Simulation summary

crystal; system; method; remark; Zn 1s binding energy shift without final-state effects, relative to the Zn average in the defect-free film [eV]; initial-state Zn 1s core-level binding energy shift relative to the same atom in the defect-free structure [eV]
amorphous In-Ga-Zn oxide (In:Ga:Zn = 1:3:6); "Zn atom (bonded to 4 O; 2.95 Å from the defect) at an O vacancy holding one H (charge -1; as H on metal; the missing O was bonded to 1 In, 1 Ga and 2 Zn; nearest metals Zn at 1.6 Å, Zn at 1.8 Å, Ga at 2.2 Å, In at 2.3 Å and Zn at 2.6 Å)"; r2SCAN; "not checked against measurements; a learned potential made the glass; it may ionize in a larger cell; metals trap two of the electrons, and in HSE06 such forms are almost never as stable as charge +1; without the cell's charged background, about 0.2 eV higher per unit of positive charge; with the core hole its sign may differ"; 0.07; -0.18
a-InZnO (In:Zn = 1:5); "Zn atom (bonded to 4 O; 2.81 Å from the defect) at interstitial H (charge +1; as a hydroxyl; nearest metals Zn at 2.4 Å, Zn at 2.6 Å, Zn at 2.6 Å, Zn at 2.8 Å and Zn at 2.9 Å)"; r2SCAN; "not checked against measurements; a learned potential made the glass; includes a lasting rearrangement of the glass; without the cell's charged background, about 0.2 eV higher per unit of positive charge; with the core hole its sign may differ"; 0.26; -0.01